Calculated properties

crystal  case  functional  remark  optical (vertical) transition level ε_opt(+1→0) with respect to the valence band maximum of amorphous Si3N4 [eV]  Franck-Condon shift in the final state of the +1 → 0 charge transition [eV]  optical (vertical) transition level ε_opt(0→+1) with respect to the valence band maximum of amorphous Si3N4 [eV]  Franck-Condon shift in the final state of the 0 → +1 charge transition [eV]  configuration coordinate displacement ΔQ for the +1/0 transition [amu^½ Å]
Si dangling bond (backed by three N) near the interface of SiO2 on Si3N4 (model 2)  distance from interface 1 into the amorphous Si3N4: 2.3 Å  HSE06  one site in one model; this method missed its lab check; includes rebonding  3.54  2.15  -0.23  1.62  3.9